DFT results

AlN(0001) with 0.75 ML NH2 and 0.25 ML NH3 together capping every top Al atom, C atom (in C2H3O2, which has no bond to the surface; bonded to 3 H and C) of reacted acetic acid (split into C2H3O2 (with no bond to the surface) and H (on N)), coverage 1.00 × 10¹⁴ cm⁻²; PBEsol ΔSCF on r2SCAN+rVV10 geometries (remark: its lab check passed, but had no case like this; the slab has an unscreened polarization field; the slab's own field lowers the top's lines by roughly 0.55 eV against the substrate's; other products may be lower); BE(C 1s) relative to E_vac of the surface prior to adsorption (single-line experimental calibration) 288.77 eV
hydroxylated alpha-phase Al2O3 (0001) with 15.3 × 10¹⁴ bridging OH groups per cm², C atom (bonded to 2 H, C and In; one of 3 alike) of intact adsorbed InEt3, coverage 0.73 × 10¹⁴ cm⁻²; r2SCAN ΔSCF on r2SCAN+rVV10 geometries (remark: its lab check passed, but had no case like this); BE(C 1s) relative to E_vac of the surface prior to adsorption (single-line experimental calibration) 287.90 eV
Ir(111)-(2×2) with 0.25 ML of O in fcc sites, C atom (in C10H28N5Ta; bonded to N, and to 3 Ir of the surface) of reacted Ta(NMe2)5 (split into C10H28N5Ta (on Ir and O) and 2 × H (on Ir)), coverage 0.98 × 10¹⁴ cm⁻²; PBEsol ΔSCF on r2SCAN+rVV10 geometries (remark: its lab check passed, but had no case like this; other products may be lower); BE(C 1s) relative to the Fermi edge with single-line experimental calibration 284.90 eV
amorphous SiO2 with 4.1 OH groups/nm², C atom (in a molecule with no bond to the surface; bonded to 2 H and 2 C) of intact adsorbed Si(nPr)(OMe)3, coverage 0.69 × 10¹⁴ cm⁻²; PBEsol ΔSCF on r2SCAN+rVV10 geometries (remark: its lab check passed, but had no case like this; one small patch, and a learned potential made the glass; the surface is metastable, as it has a lower form); BE(C 1s) relative to E_vac of the surface prior to adsorption (single-line experimental calibration) 290.06 eV
H-terminated Ge(100)-(2×1) (one H per dimer atom), C atom (in C3H9Si; bonded to 3 H and Si; one of 3 alike) of the adsorbed product of the step Ge-H* + SiMe3(NMe2) → Ge-SiMe3* + HNMe2, coverage 0.78 × 10¹⁴ cm⁻²; PBEsol ΔSCF on r2SCAN+rVV10 geometries (remark: its lab check passed, but had no case like this; the product may have lower forms); BE(C 1s) relative to E_vac of the surface prior to adsorption (single-line experimental calibration) 288.83 eV
clean Ru(0001), C atom (in CH3; bonded to 3 H, and to 3 Ru of the surface) of reacted AlMe2(OiPr) (split into C4H10AlO (on Ru) and CH3 (on Ru)), coverage 0.99 × 10¹⁴ cm⁻²; RPBE ΔSCF on r2SCAN+rVV10 geometries (remark: its lab check passed, but had no case like this; other products may be lower); BE(C 1s) relative to the Fermi edge with single-line experimental calibration 284.22 eV
bare Si(100) p(2×2) surface with tilted dimers, C atom (bonded to 3 H and N) of intact adsorbed HNEtMe, coverage 0.85 × 10¹⁴ cm⁻²; r2SCAN ΔSCF on r2SCAN+rVV10 geometries; BE(C 1s) relative to E_vac of the surface prior to adsorption (single-line experimental calibration) 291.42 eV
gaseous bis(dimethylamino)silane (SiH2(NMe2)2), C atom (bonded to 3 H and N; one of 4 alike), free gas-phase molecule; r2SCAN ΔSCF on r2SCAN+rVV10 geometries; C 1s CEBE (vs. vacuum, calibrated to one measured line) 291.26 eV; XPS chemical shift of C 1s vs. C bonded to 4 H in CH4(g) 0.42 eV; ΔBE_initial(C 1s) vs. C bonded to 4 H in CH4(g) 1.09 eV; C 1s BE shift due to final-state effects, referenced to C with 4 bonded H neighbors in CH4 vapor -0.67 eV
gaseous (2,4-dimethylpentadienyl)(ethylcyclopentadienyl)ruthenium (Ru(EtCp)(dmpd)), C atom (bonded to 3 H and C; C-C 1.52 Å), free gas-phase molecule; r2SCAN ΔSCF on r2SCAN+rVV10 geometries (remark: its lab check passed, but lacked some of these elements); C 1s CEBE (vs. vacuum, calibrated to one measured line) 290.23 eV; XPS chemical shift of C 1s vs. C bonded to 4 H in CH4(g) -0.61 eV; ΔBE_initial(C 1s) vs. C bonded to 4 H in CH4(g) 0.20 eV; C 1s BE shift due to final-state effects, referenced to C with 4 bonded H neighbors in CH4 vapor -0.81 eV
amorphous InGaZnO4 with 6.9 OH groups/nm², C atom (bonded to H, 2 C and Mg; C-C 1.39 to 1.47 Å, C-Mg 2.56 Å) of intact adsorbed MgCp2, coverage 0.86 × 10¹⁴ cm⁻²; HSE06 ΔSCF on r2SCAN+rVV10 geometries (remark: its lab check passed, but had no case like this; one small patch, and a learned potential made the glass; the surface is metastable, as it has a lower form; partly dissociated, with a bond stretched by over 18%; a bond of the surface opens); BE(C 1s) relative to E_vac of the surface prior to adsorption (single-line experimental calibration) 288.84 eV
clean Cu(111), C atom (bonded to 3 H and O; one of 3 alike) of intact adsorbed Si(nPr)(OMe)3, coverage 0.67 × 10¹⁴ cm⁻²; r2SCAN ΔSCF on r2SCAN+rVV10 geometries (remark: its lab check passed, but had no case like this); BE(C 1s) relative to the Fermi edge with single-line experimental calibration 286.59 eV
hydroxylated (-111) face of monoclinic-phase HfO2 bearing 2.3 terminal and 2.3 bridging OH groups per square nanometer, C atom (bonded to H and 2 C; one of 4 alike) of intact adsorbed benzotriazole, coverage 0.76 × 10¹⁴ cm⁻²; r2SCAN ΔSCF on r2SCAN+rVV10 geometries (remark: its lab check passed, but had no case like this); BE(C 1s) relative to E_vac of the surface prior to adsorption (single-line experimental calibration) 290.38 eV
bare Mo(110), C atom (bonded to O and 2 C, and to Mo of the surface; C-O 1.46 Å, C-C 1.47 to 1.50 Å, C-surface Mo 2.16 Å) of intact adsorbed hexafluoroacetylacetone (enol), coverage 0.89 per nm²; RPBE ΔSCF on r2SCAN+rVV10 geometries (remark: its lab check passed, but had no case like this); BE(C 1s) relative to the Fermi edge with single-line experimental calibration 285.98 eV
gaseous isopropoxodimethylaluminium dimer ([AlMe2(OiPr)]2), C atom (bonded to H, O and 2 C; one of 2 alike), free gas-phase molecule; r2SCAN ΔSCF on r2SCAN+rVV10 geometries (remark: its lab check passed, but lacked some of these elements); C 1s CEBE (vs. vacuum, calibrated to one measured line) 292.42 eV; XPS chemical shift of C 1s vs. C bonded to 4 H in CH4(g) 1.58 eV; ΔBE_initial(C 1s) vs. C bonded to 4 H in CH4(g) 2.56 eV; C 1s BE shift due to final-state effects, referenced to C with 4 bonded H neighbors in CH4 vapor -0.98 eV
gaseous bis(1-dimethylamino-2-methyl-2-propoxo)germanium (Ge(dmamp)2), C atom (bonded to 3 H and N; the higher in binding energy of 2 such; one of 2 alike), free gas-phase molecule; PBEsol ΔSCF on r2SCAN+rVV10 geometries; C 1s CEBE (vs. vacuum, calibrated to one measured line) 291.10 eV; XPS chemical shift of C 1s vs. C bonded to 4 H in CH4(g) 0.26 eV
gaseous bis(dimethylamino)dimethylsilane (SiMe2(NMe2)2), C atom (bonded to 3 H and N; one of 4 alike), free gas-phase molecule; RPBE ΔSCF on r2SCAN+rVV10 geometries; C 1s CEBE (vs. vacuum, calibrated to one measured line) 290.93 eV; XPS chemical shift of C 1s vs. C bonded to 4 H in CH4(g) 0.09 eV